- KTiF2Br2 in P4/mmm: SevenNet-0 (machine-learned potential) mean atomic volume 24 A^3/atom